Computed values

Calculations on Hf replacing Zn near the interface of an amorphous HfO₂ layer on amorphous InGaZn₄O₇ (site in the amorphous InGaZn₄O₇ film, 1.5 Å off interface 1, CN = 4 (O)) with r2SCAN (remark: one site in one model; shallow levels aren't counted; includes a wider rearrangement of the stack) yield a stable charge state across the a-InGaZn₄O₇ band gap of 2 e.
With HISS, we obtain for carbon interstitial close to the amorphous Al₂O₃/amorphous InGaZn₄O₇ interface (2.0 Å from interface 2 in the amorphous Al₂O₃ layer, with 1 Al and 2 O nearest neighbors at charge +2 versus 2 Al and 1 O at charge 0) (remark: one site in one model; shallow levels aren't counted; includes a wider rearrangement of the stack) a stable charge state across the a-InGaZn₄O₇ band gap of 2 e.